Computed values

compound	symmetry	case	theory	result	measured
alpha-LiAlO2	R-3m	-4.5% uniaxial strain along [0001]	rigid-ion Morse (force field)	energy relative to the unstrained cell 13.23 meV/atom; uniaxial stress, positive in tension -11.91 GPa	-
cubic gallium(III) arsenide	-	-1.5% [110] uniaxial strain	PBEsol on HSE06 bands+SOC	electron mobility at 300 K (mean over directions) 8928 cm²/(V s); electron mobility at 300 K (along the stress) 8920 cm²/(V s); electron mobility at 300 K (across the stress, on average) 8932 cm²/(V s); hole mobility at 300 K (mean over directions) 717.1 cm²/(V s); hole mobility at 300 K (along the stress) 1431 cm²/(V s); hole mobility at 300 K (across the stress, on average) 360.1 cm²/(V s)	unstrained GaAs (cubic, F-43m): electron mobility = 8500 cm²/(V s) (300 K); unstrained GaAs (zincblende, F-43m): hole mobility = 400 cm²/(V s) (300 K, pure)